[transition-state theory on r2SCAN-D4//PBE0-D3(BJ)] the gas-phase reaction ZnMe(NMe2) → ZnHMe + MeN=CH2 (remark: not checked against measurements): lg(k∞/s⁻¹) at T = 200 °C = -4.6, lg(k∞/s⁻¹) at T = 300 °C = -1.4, lg(k∞/s⁻¹) at T = 400 °C = 0.8
[rev-vdW-DF2] HfO₂(1̄11) (monoclinic, hydroxylated, terminal OH 2.3/nm², bridging OH 2.3/nm²), band of the O-H stretch of hydrogen-bonded OH bonded to two Hf (the higher in wavenumber of 2 such; one mode per cell) at the reacting site before the step (O)2HfCl2* + H2O → (O)2HfCl(OH)* + HCl (earlier: HfCl4 binds at O-H and loses Cl as HCl, then the grafted group loses Cl as HCl to another O-H), simulation cell of 1.3 nm² (remark: such values missed their lab check in r2SCAN+rVV10): harmonic normal-mode frequency = 3296 cm^-1
[HSE06 + one-dimensional multiphonon theory] beta-trisilicon tetranitride, Cᵢ defect, N↑ − N↓ equivalent to 1 μB at q = -3 and 0 μB at q = -4, higher-lying local minimum at q = -3 (remark: one charge is never the lowest (negative U); the same atoms are lower as another defect; an unsure charge correction; the repulsion is overstated; such values missed their lab check badly, and real capture can be far faster): direct multiphonon-emission cross section for conduction-band electron capture at 300 K, q = -3 = 3.6e-23 cm², direct multiphonon-emission cross section for conduction-band electron capture at 450 K, q = -3 = 3.3e-22 cm², electron capture coefficient Cn at 300 K by direct multiphonon capture, initial charge state -3 = 5e-16 cm³/s, Eσ for electron capture near 300 K, initial charge state q = -3 = 0.15 eV
[LAK + Landauer transport] asymmetric 80° (8̄ 5 3 1)/(1 3 4̄ 1̄1) grain boundary in hcp Ru (remark: the same calculation in r2SCAN missed its lab check): area-normalized resistance = 0.631 fΩ m², R̄ (incident from (8̄ 5 3 1) grain) = 46.1 %, R̄ (incident from (1 3 4̄ 1̄1) grain) = 54.9 %, Landauer conductance per unit area = 0.8003 ×10¹⁵ S/m²
[r2SCAN ΔSCF on r2SCAN+rVV10 geometries] Mo(110) surface with a 1/2 ML (2×1) oxygen overlayer in threefold sites, O atom (bonded to C, and to 2 Mo of the surface) of intact adsorbed CoCp(CO)2, surface coverage 0.89 nm⁻² (remark: its lab check passed, but had no case like this): oxygen 1s electron binding energy below the Fermi level after calibration against a single experimental peak = 531.46 eV
[PBEsol on HSE06 geometries] quartz (silicon(IV) oxide) (P3₂21), Ge_Si-Ge_Si associate, charge -1, spin 1/2, about C1 symmetry, nucleus: Ge with 4 O at 1.72 to 1.75 Å, part of the defect, 2.87 Å from the atom with the most spin (remark: this charge is never the stable one): CQ(⁷³Ge) = 36.6 MHz, net spin within the atom's Voronoi cell = 0.029 electrons
[scalar-relativistic LDA] neutral Nb atom interacting with a neutral Ba atom in vacuum, different orbitals for different spins, lowest state found (remark: unlike r2SCAN's): N↑ − N↓ at 2.2 Å separation = 1
[transition-state theory on rev-vdW-DF2 on r2SCAN+rVV10 geometries] amorphous SiCN:H dielectric whose H atomic fraction is 21% (represented by Si₄₆N₃₂C₂₆H₂₈), one CH4 molecule (remark: not checked against measurements; the glass is a bond-switching model; for the intact gas, which may also react with the glass; uncertain by an order of magnitude or more; a real film may be far more permeable): log10 of the permeability coefficient in mol/(m·s·Pa) at infinite dilution and 25 °C, median over 5 simulation cells = -69.6, log10 of the permeability coefficient in mol/(m·s·Pa) at infinite dilution and 200 °C, median over 5 simulation cells = -49.7, log10 of the permeability coefficient in mol/(m·s·Pa) at infinite dilution and 400 °C, median over 5 simulation cells = -39.6
[RPBE//rev-vdW-DF2] the reaction cyclo[CH(Si)CHCHCHCH]* → (Cp)* + Si* on Si-terminated tetragonal MoSi2(112): barrier height from the adsorbed reactant to the transition state = 0.27 eV
[r2SCAN+rVV10] bare Si(001) slab with the (2×1) reconstruction, band of the symmetric Ge-Si stretch of SiH2 bonded to two Ge (one mode per cell) at the reacting site after the step SiH2(g) → SiH2* (at neighbouring atoms of two dimers in one row (bare Ge and bare Ge)), simulation cell of 2.4 nm² (remark: not checked against measurements; this method's intensities are noisy on Si and Ge, and weak ones by twofold or more; the product may have lower forms; less sure, as it couples to atoms that were held): IR band intensity per simulation cell (electric field along the surface normal) = 0.3 km/mol
[ωB97X-D3(BJ)] gaseous TaF(NH2)⁺, triplet, cation of: amidofluorotantalum (remark: a ground state's spin is unsure): Hirshfeld charge on Ta = 1.06 e, Hirshfeld charge on F = -0.14 e, stockholder (Hirshfeld) charge on the amido ligand = 0.09 e, unpaired spin population on tantalum from Hirshfeld analysis = 1.95, unpaired spin population on fluorine from Hirshfeld analysis = 0.03, Hirshfeld spin on NH2 = 0.03
[DFT (r2SCAN)] wurtzite gallium mononitride (P6₃mc), N_Ga defect, charge 0, C3v symmetry, local vibrational mode: the 3rd highest of 4 found about its light atoms, 2-fold degenerate, in a phonon gap (remark: its lab check passed, but had no case like this; the structure may be metastable in r2SCAN; further local modes may be missing; may depend on the cell's size and k-points): mode frequency (harmonic) = 444 cm^-1, ω_harm (reduced displacement set for functional comparison) = 450 cm^-1, harmonic LVM frequency (defect nitrogen as ¹⁵N instead of ¹⁴N) = 439 cm^-1
[CCSD(T) with measured sublimation enthalpies and rev-vdW-DF2's formation energy of the solid] 2 RuH₂(PF₃)₄ (g) + 6 SiH₂I₂ (g) → Ru₂Si₃ (s) + 3 SiI₄ (g) + 8 PF₃ (g) + 8 H₂ (g): enthalpy of reaction at 298 K = 0.83 eV
[HSE06 on r2SCAN+rVV10 geometries] Zr impurity replacing Hf at the 180° DW on (010) in the polar o-phase (Pca2_1) of HfO₂, tetragonal order parameter of opposite sign on the two sides, polar layers in registry, local Pbca stacking, charge q = 0, defect at (0, 0, 0) referred to the nonpolar parent cell, 53 Å² of wall per defect (remark: not checked against measurements): domain-wall binding energy of the defect (positive = bound) = 0.000 eV, absolute energy difference between the two domains = 0.000 eV
[CCSD(T)//ωB97X-D3(BJ)] gas-phase dissociative electron attachment e⁻ + LaH(NHMe)2 → LaH(NHMe) + NHMe⁻ (remark: not checked against measurements): 0 K thermochemical threshold energy = 3.36 eV
[ωB97X-D3(BJ)] gaseous PH2Et, name: ethylphosphine: zero-point energy = 2.290 eV
[DFT (r2SCAN)] amorphous In₂O₃, In atom (bonded to 5 O; 2.82 Å from the defect) at interstitial H (charge -1; as a hydroxyl; nearest metals In at 2.5 Å, In at 2.5 Å, In at 2.6 Å, In at 2.8 Å and In at 2.8 Å) (remark: not checked against measurements; a learned potential made the glass; it may ionize in a larger cell; metals trap two of the electrons, and in HSE06 such forms are almost never as stable as charge +1; includes a lasting rearrangement of the glass; without the cell's charged background, about 0.2 eV higher per unit of positive charge; with the core hole its sign may differ): ΔEB(In 1s, initial state) with respect to the pristine-film In average = -0.02 eV, In 1s BE shift (initial state only, same atom, defective minus pristine) = 0.19 eV
[harmonic transition-state theory on r2SCAN+rVV10//rev-vdW-DF2] reaction Ni(CH3N(CH3)CH2CHN(CH3)CH3)* → Ni* + CH3N(CH3)CH2CHN(CH3)CH3* on Ni-terminated δ-Ni2Si(100) (axes b < a < c) (remark: the same calculation in rev-vdW-DF2 missed its lab check on barriers): base-10 logarithm of the forward reaction rate constant in s⁻¹ at 200 °C = 4.4, base-10 logarithm of the forward reaction rate constant in s⁻¹ at 300 °C = 5.9, base-10 logarithm of the forward reaction rate constant in s⁻¹ at 400 °C = 7.0, 300 °C reverse rate constant per site at unit coverages, log10(k/s⁻¹) = 7.4
[r2SCAN+rVV10] Y/W co-doped tetragonal ZrO₂ (P42/nmc) with 12.5% Y and 6.25% W on the cation sites, fully relaxed Zr₂₆Y₄W₂O₆₄ supercell, one special quasi-random structure (remark: this method missed its lab check; the tetragonal cell is distorted, and is tetragonal only on average): average clamped static dielectric constant = 35.5, smallest principal value of εr^S (static) = 23.4, intermediate principal component of the static permittivity tensor (clamped) = 39.5, highest principal static k value at fixed strain = 43.5
[transition-state theory with Eckart tunneling on PBE0-D3(BJ)//ωB97X-D3(BJ)] the gas-phase oxidative addition Mo(CH2CHCH2)Cp(CO) + CH3CH2I → Mo(CH2CHCH2)(C2H5)CpI(CO) (remark: the same calculation in ωB97M-V missed its lab check on rates; may be far slower at low pressure; backside and radical paths weren't searched): log₁₀[k∞(100 °C)/(cm³ molec⁻¹ s⁻¹)] = -23.3, log₁₀[k∞(200 °C)/(cm³ molec⁻¹ s⁻¹)] = -21.8, log₁₀[k∞(300 °C)/(cm³ molec⁻¹ s⁻¹)] = -20.7, log₁₀[k∞(400 °C)/(cm³ molec⁻¹ s⁻¹)] = -20.0
[DD-RSH-CAM] diamond (carbon), Mo_C defect (remark: not converged with the cell's size): zero-phonon transition energy for hole capture by the q = -1 defect = 4.19 eV, dFC (hole capture, initial charge state -1) = 0.04 eV, peak photon energy emitted if hole capture by the -1 charge state is radiative = 4.15 eV, PL FWHM (300 K, hole capture, initial charge -1) = 0.11 eV
[r2SCAN+rVV10] a parallel bilayer of InSe sliding from AbbA BccB to AbbA CaaC stacking, sites lettered from the bottom, anions in capitals (remark: not checked against measurements): change in the electrostatic potential step (top vacuum minus bottom vacuum) = 2.3 mV, switchable out-of-plane polarization P_2D (half the absolute change in dipole per area) = 0.010 pC/m, interlayer binding energy Eb = 14.76 meV/Å^2, barrier height along the sliding path = 18.84 meV per unit cell, interlayer sliding barrier per unit area = 1.356 meV/Å^2, interlayer shear strength = 296 MPa
[LAK on r2SCAN geometries] Cd-doped GaAs (F-43m, 6.9×10²⁰ cm⁻³, 3.12% of Ga sites substituted), periodic neutral impurities, r2SCAN lattice of the undoped host, spin-orbit coupling neglected (remark: not checked against measurements): L-valley energy relative to the conduction band minimum in the undoped host = 0.269 eV, dopant-induced change in the L-valley offset from the conduction band edge = 0.021 eV
[B2GP-PLYP-D3(BJ)//ωB97X-D3(BJ)] the gas-phase dissociative electron attachment e⁻ + Si(NH2)(OMe)2 → Si(NH2)(OMe) + OCH3⁻ (remark: not checked against measurements): 0 K thermochemical threshold energy = 1.32 eV